amorphous InGaZnO4, O atom (bonded to 1 In, 1 Ga and 2 Zn; 3.33 Å from the defect) at an O vacancy holding one H (charge -1; as H on metal; the missing O was bonded to 2 In, 1 Ga and 1 Zn; nearest metals In at 2.1 Å, Ga at 2.1 Å, Zn at 2.2 Å, In at 2.3 Å and Zn at 3.3 Å) / DFT-r2SCAN (remark: such values missed their lab check; a learned potential made the glass; it may ionize in a larger cell; metals trap two of the electrons, and in HSE06 such forms are almost never as stable as charge +1) / ¹⁷O NMR quadrupolar coupling parameter C_Q 2.27 MHz / quadrupolar asymmetry parameter η_Q 0.76